HSE predicts that an O vacancy with added S near the interface of amorphous HfO2 on amorphous In2O3 (0.6 Å into the amorphous In2O3 from interface 1) (remark: one site in one model; a lower structure may be missing; not checked against measurements) has an energy released on binding a free S atom, with the Fermi level at the conduction-band minimum of amorphous In2O3 of 2.57 eV.
HSE gives oxygen-vacancy–sulfur complex near the interface of an amorphous Al2O3 film on amorphous In3GaZn2O8 (0.4 angstroms inside the Al2O3 (amorphous) from interface 1) (remark: one site in one model; not checked against measurements) a binding energy with respect to atomic S (positive = exothermic binding), q = +1 → +1 of 3.72 eV and a binding energy with respect to atomic S (positive = exothermic binding), q = 0 → 0 of 5.21 eV.
HISS gives oxygen-vacancy–sulfur complex near the interface of an amorphous Al2O3 film on amorphous InGaZn4O7 (0.2 angstroms inside the Al2O3 (amorphous) from interface 1) (remark: one site in one model; a nearby site is lower; a lower state of another sort isn't counted; a lower structure may be missing; includes a wider rearrangement of the stack; not checked against measurements) an E_bind of S (isolated-atom reference, positive = stable against loss of the atom), EF at the amorphous InGaZn4O7 VBM of 5.72 eV.
HISS gives an O vacancy with added S near the interface of amorphous Al2O3 on amorphous InGa3Zn2O8 (0.3 Å into the amorphous InGa3Zn2O8 from interface 1) (remark: one site in one model; includes a wider rearrangement of the stack; a lower structure may be missing; not checked against measurements) a binding energy with respect to atomic S (positive = exothermic binding), q = +2 → +2 of 1.09 eV.
HSE gives V_O–S complex near the a-SiO2/a-InGaZnO4 interface, model 2 (0.5 angstroms inside the InGaZnO4 (amorphous) from interface 1) (remark: one site in one model; includes a wider rearrangement of the stack; not checked against measurements) a binding energy with respect to atomic S (positive = exothermic binding), q = +1 → +1 of 3.43 eV and a binding energy with respect to atomic S (positive = exothermic binding), q = 0 → 0 of 5.21 eV.
HSE predicts that oxygen-vacancy–sulfur complex near the interface of an amorphous Al2O3 film on amorphous InGaZnO4 (2.4 angstroms inside the InGaZnO4 (amorphous) from interface 1) (remark: one site in one model; a nearby site is lower; a lower state of another sort isn't counted; a lower structure may be missing; includes a wider rearrangement of the stack; not checked against measurements) has a binding energy with respect to atomic S (positive = exothermic binding), q = +2 → +2 of 2.99 eV, an E_bind of S (isolated-atom reference, positive = stable against loss of the atom), EF at the amorphous InGaZnO4 VBM of 6.63 eV and a sulfur binding energy (positive when bound, relative to the free atom) for a midgap Fermi level in amorphous InGaZnO4 of 4.01 eV.
HSE gives a regular Si-Si bond with added S near the interface of SiO2 on Si(001) (model 2) (1.9 Å into the Si from interface 1) (remark: one site in one model; not checked against measurements) a binding energy with respect to atomic S (positive = exothermic binding), q = +2 → +2 of 4.01 eV and a binding energy with respect to atomic S (positive = exothermic binding), q = +1 → +1 of 3.95 eV.
HSE predicts that oxygen-vacancy–sulfur complex near the interface of an amorphous HfO2 film on amorphous InGaZn4O7 (0.2 angstroms inside the HfO2 (amorphous) from interface 1) (remark: one site in one model; the defect moves or rebonds away from this site; a lower structure may be missing; includes a wider rearrangement of the stack; not checked against measurements) has a binding energy with respect to atomic S (positive = exothermic binding), q = +2 → +2 of 0.80 eV, an E_bind of S (isolated-atom reference, positive = stable against loss of the atom), EF at the amorphous InGaZn4O7 VBM of 5.77 eV and a sulfur binding energy (positive when bound, relative to the free atom) for a midgap Fermi level in amorphous InGaZn4O7 of 3.30 eV.
r²SCAN predicts that a Si dangling bond (backed by three Si, a centre of the Pb family) with added S near the interface of Si(001)/Si4O5N2 system (d_int = 0.9 Å (in Si, from interface #1)) (remark: one site in one model; the site was built around H, so may be tight; a lower structure may be missing; the passivant also bonds to other atoms; includes a wider rearrangement of the stack; not checked against measurements) has a S detachment energy to a free atom (electron chemical potential at the Si valence band top, positive if bound) of 3.86 eV and a BE relative to gas-phase atomic S (EF = (EC + EV)/2 of Si, positive = favorable binding) of 3.48 eV.